Computed values

When monoclinic LaVO₄ is calculated with DFT (r2SCAN), the V–O nearest-neighbor distance is 1.69 Å and the La–O nearest-neighbor distance is 2.50 Å.
When n-type conduction in yttrium silver silicide (YAgSi) in P6̄2m is calculated with r2SCAN + SOC (remark: The undoped crystal's own electrons and holes change the coefficient by 10 μV/K or more up to 10²⁰ per cm³ at 300 K, up to 10²¹ at 600 K and up to 10²¹ at 900 K, and the second set's often at heavier doping and lower temperature too. Those values hang on the overlap, and on giving electrons and holes the same relaxation time. r2SCAN can close a real gap. HSE06 gives these bands no gap), the Seebeck coefficient (1e+18 cm⁻³ doping, 300 K) is -18 μV/K, the Seebeck coefficient (1e+19 cm⁻³ doping, 300 K) is -18 μV/K, the Seebeck coefficient (1e+20 cm⁻³ doping, 300 K) is -21 μV/K and the Seebeck coefficient (1e+21 cm⁻³ doping, 300 K) is -14 μV/K.
When F3 Na1 O8 Pr2 S2 in C2/c (at 300 K) is calculated with DFT (r2SCAN), the wavenumber below which vibrational modes carry 50% of the heat current is 56 cm⁻¹ and the wavenumber below which vibrational modes carry 90% of the heat current is 164 cm⁻¹.
We ran DFT (r2SCAN) on barium calcium copper oxide (BaCaCuO₃) in C2/m (at 300 K) and found that its median phonon MFP for thermal transport is 24 nm, its median phonon group velocity (heat-carrying modes) is 2.8 km s⁻¹ and its median heat-carrier lifetime is 7.9 ps.